Calculated properties

1. monoclinic In$_3$AlN$_2$As$_2$ [C2]: DFT (r2SCAN) average distance from the N site to its 4 nearest neighbors 2.138 Å
2. In2AlNSb2 [Cm]: DFT (PBEsol) average distance from the N site to its 4 nearest neighbors 2.164 Å
3. monoclinic AlGaPN [Pm]: DFT (PBEsol) average distance from the N site to its 4 nearest neighbors 1.982 Å
4. monoclinic Ga$_2$Al$_3$N$_2$As$_3$ [Cm]: DFT (PBEsol) average distance from the N site to its 4 nearest neighbors 2.011 Å
5. monoclinic In$_7$AlN$_6$Sb$_2$ [Pm]: DFT (r2SCAN) average distance from the N site to its 4 nearest neighbors 2.196 Å
6. monoclinic In$_2$AlNAs$_2$ [Cm]: DFT (PBE) average distance from the N site to its 4 nearest neighbors 2.178 Å
7. InGaAl2N4 [Cm]: DFT (PBE) average distance from the N site to its 4 nearest neighbors 1.995 Å
8. monoclinic InGa$_2$N$_2$As [Cm]: DFT (r2SCAN) average distance from the N site to its 4 nearest neighbors 2.079 Å
9. monoclinic Ga$_4$AlNSb$_4$ [Cm]: DFT (PBE) average distance from the N site to its 4 nearest neighbors 2.138 Å
10. monoclinic Ga$_4$Al$_2$N$_5$Sb [Pm]: DFT (PBEsol) average distance from the N site to its 4 nearest neighbors 1.990 Å
11. monoclinic In$_2$Ga$_3$N$_5$ [C2]: DFT (PBE) average distance from the N site to its 4 nearest neighbors 2.058 Å
12. monoclinic In$_4$AlN$_3$Sb$_2$ [Cm]: DFT (PBEsol) average distance from the N site to its 4 nearest neighbors 2.106 Å